{"compound": "ordered BaIn1.5Al2.5", "space_group": "No. 115", "method": "DFT (r2SCAN)", "interband contribution to ε2 at 0.5 eV": 30, "interband contribution to ε2 at 0.75 eV": 31, "interband contribution to ε2 at 1 eV": 22, "interband contribution to ε2 at 1.25 eV": 20, "interband contribution to ε2 at 1.5 eV": 27, "interband contribution to ε2 at 2 eV": 31}
{"compound": "Ti7As2S2", "space_group": "No. 44", "method": "DFT (r2SCAN)", "interband contribution to ε2 at 3 eV": 14, "interband contribution to ε2 at 5 eV": 8.4}
{"compound": "BaCa3Pd", "space_group": "Pm-3m", "method": "DFT (r2SCAN)", "interband contribution to ε2 at 0.5 eV": 36, "interband contribution to ε2 at 0.75 eV": 31, "interband contribution to ε2 at 1 eV": 22, "interband contribution to ε2 at 1.25 eV": 21, "interband contribution to ε2 at 1.5 eV": 15, "interband contribution to ε2 at 2 eV": 7.7}
{"compound": "PtRh8Y3", "space_group": "No. 166", "method": "DFT (r2SCAN)", "interband contribution to ε2 at 3 eV": 16, "interband contribution to ε2 at 5 eV": 6.7}
{"compound": "ordered Mg0.2Zn0.8Cu", "space_group": "No. 123", "method": "DFT (r2SCAN)", "interband contribution to ε2 at 0.5 eV": 50, "interband contribution to ε2 at 0.75 eV": 16, "interband contribution to ε2 at 1 eV": 5.4, "interband contribution to ε2 at 1.25 eV": 2.7, "interband contribution to ε2 at 1.5 eV": 1.7, "interband contribution to ε2 at 2 eV": 1.2}
{"compound": "PtZr6C4", "space_group": "No. 63", "method": "DFT (r2SCAN)", "interband contribution to ε2 at 3 eV": 12, "interband contribution to ε2 at 5 eV": 9.8}
{"compound": "SrPtGa2Ge", "space_group": "Imm2", "method": "DFT (r2SCAN)", "interband contribution to ε2 at 0.5 eV": 28, "interband contribution to ε2 at 0.75 eV": 24, "interband contribution to ε2 at 1 eV": 23, "interband contribution to ε2 at 1.25 eV": 21, "interband contribution to ε2 at 1.5 eV": 17, "interband contribution to ε2 at 2 eV": 22}
{"compound": "Sc3ZrPt2", "space_group": "Pmc21", "method": "DFT (r2SCAN)", "interband contribution to ε2 at 0.5 eV": 51, "interband contribution to ε2 at 0.75 eV": 33, "interband contribution to ε2 at 1 eV": 24, "interband contribution to ε2 at 1.25 eV": 21, "interband contribution to ε2 at 1.5 eV": 21, "interband contribution to ε2 at 2 eV": 19}
{"compound": "Rh3Te2", "space_group": "No. 72", "method": "DFT (r2SCAN)", "interband contribution to ε2 at 0.5 eV": 47, "interband contribution to ε2 at 0.75 eV": 38, "interband contribution to ε2 at 1 eV": 34, "interband contribution to ε2 at 1.25 eV": 29, "interband contribution to ε2 at 1.5 eV": 30, "interband contribution to ε2 at 2 eV": 23}
{"compound": "W8Ta2Ti", "space_group": "No. 12", "method": "DFT (r2SCAN)", "interband contribution to ε2 at 0.5 eV": 71, "interband contribution to ε2 at 0.75 eV": 49, "interband contribution to ε2 at 1 eV": 39, "interband contribution to ε2 at 1.25 eV": 33, "interband contribution to ε2 at 1.5 eV": 29, "interband contribution to ε2 at 2 eV": 23}
{"compound": "SrNiGeN", "space_group": "P4/nmm", "method": "DFT (r2SCAN)", "interband contribution to ε2 at 0.5 eV": 18, "interband contribution to ε2 at 0.75 eV": 13, "interband contribution to ε2 at 1 eV": 10, "interband contribution to ε2 at 1.25 eV": 8.5, "interband contribution to ε2 at 1.5 eV": 8.7, "interband contribution to ε2 at 2 eV": 9.5}
{"compound": "Ga3Cu2Sc2", "space_group": "No. 63", "method": "DFT (r2SCAN)", "interband contribution to ε2 at 3 eV": 9.6, "interband contribution to ε2 at 5 eV": 11}
{"compound": "ZrLi6KO6", "space_group": "No. 166", "method": "DFT (r2SCAN)", "interband contribution to ε2 at 0.5 eV": 14, "interband contribution to ε2 at 0.75 eV": 4.7, "interband contribution to ε2 at 1 eV": 1.3, "interband contribution to ε2 at 1.25 eV": 0.87, "interband contribution to ε2 at 1.5 eV": 0.56, "interband contribution to ε2 at 2 eV": 0.32}
{"compound": "Zn5Ni4Y2", "space_group": "No. 69", "method": "DFT (r2SCAN)", "interband contribution to ε2 at 0.5 eV": 92, "interband contribution to ε2 at 0.75 eV": 44, "interband contribution to ε2 at 1 eV": 28, "interband contribution to ε2 at 1.25 eV": 28, "interband contribution to ε2 at 1.5 eV": 21, "interband contribution to ε2 at 2 eV": 15}
{"compound": "Au2ThGe2", "space_group": "No. 139", "method": "DFT (r2SCAN)", "interband contribution to ε2 at 0.5 eV": 48, "interband contribution to ε2 at 0.75 eV": 36, "interband contribution to ε2 at 1 eV": 36, "interband contribution to ε2 at 1.25 eV": 30, "interband contribution to ε2 at 1.5 eV": 24, "interband contribution to ε2 at 2 eV": 23}
{"compound": "Ga2Cu3Y", "space_group": "No. 65", "method": "DFT (r2SCAN)", "interband contribution to ε2 at 0.5 eV": 63, "interband contribution to ε2 at 0.75 eV": 27, "interband contribution to ε2 at 1 eV": 13, "interband contribution to ε2 at 1.25 eV": 13, "interband contribution to ε2 at 1.5 eV": 12, "interband contribution to ε2 at 2 eV": 16}
{"compound": "Pd5HfP", "space_group": "No. 123", "method": "DFT (r2SCAN)", "interband contribution to ε2 at 0.5 eV": 23, "interband contribution to ε2 at 0.75 eV": 25, "interband contribution to ε2 at 1 eV": 21, "interband contribution to ε2 at 1.25 eV": 25, "interband contribution to ε2 at 1.5 eV": 29, "interband contribution to ε2 at 2 eV": 27}
{"compound": "InPd2Sr", "space_group": "No. 166", "method": "DFT (r2SCAN)", "interband contribution to ε2 at 0.5 eV": 30, "interband contribution to ε2 at 0.75 eV": 8.3, "interband contribution to ε2 at 1 eV": 4.5, "interband contribution to ε2 at 1.25 eV": 3.4, "interband contribution to ε2 at 1.5 eV": 2.7, "interband contribution to ε2 at 2 eV": 6.2}
{"compound": "Ta9Ir2S6", "space_group": "No. 189", "method": "DFT (r2SCAN)", "interband contribution to ε2 at 3 eV": 17, "interband contribution to ε2 at 5 eV": 10}
{"compound": "LaScAgZn", "space_group": "F-43m", "method": "DFT (r2SCAN)", "interband contribution to ε2 at 0.5 eV": 79, "interband contribution to ε2 at 0.75 eV": 44, "interband contribution to ε2 at 1 eV": 29, "interband contribution to ε2 at 1.25 eV": 24, "interband contribution to ε2 at 1.5 eV": 18, "interband contribution to ε2 at 2 eV": 7.6}
{"compound": "CaAu4Ga2Al", "space_group": "R-3m", "method": "DFT (r2SCAN)", "interband contribution to ε2 at 0.5 eV": 79, "interband contribution to ε2 at 0.75 eV": 74, "interband contribution to ε2 at 1 eV": 51, "interband contribution to ε2 at 1.25 eV": 28, "interband contribution to ε2 at 1.5 eV": 22, "interband contribution to ε2 at 2 eV": 23}
{"compound": "Ag2CuPd6", "space_group": "No. 12", "method": "DFT (r2SCAN)", "interband contribution to ε2 at 0.5 eV": 76, "interband contribution to ε2 at 0.75 eV": 67, "interband contribution to ε2 at 1 eV": 49, "interband contribution to ε2 at 1.25 eV": 35, "interband contribution to ε2 at 1.5 eV": 28, "interband contribution to ε2 at 2 eV": 18}
{"compound": "InPtPd4", "space_group": "No. 65", "method": "DFT (r2SCAN)", "interband contribution to ε2 at 0.5 eV": 81, "interband contribution to ε2 at 0.75 eV": 57, "interband contribution to ε2 at 1 eV": 49, "interband contribution to ε2 at 1.25 eV": 40, "interband contribution to ε2 at 1.5 eV": 31, "interband contribution to ε2 at 2 eV": 18}
{"compound": "Ca3RhIn3Sn2", "space_group": "P-62m", "method": "DFT (r2SCAN)", "interband contribution to ε2 at 0.5 eV": 21, "interband contribution to ε2 at 0.75 eV": 13, "interband contribution to ε2 at 1 eV": 24, "interband contribution to ε2 at 1.25 eV": 28, "interband contribution to ε2 at 1.5 eV": 24, "interband contribution to ε2 at 2 eV": 20}